Calculated properties

| formula | space group | functional | theoretical Eg^dir [eV] |
|---|---|---|---|
| BiIrOS2 | Pnma | HSE06 | 1.41 |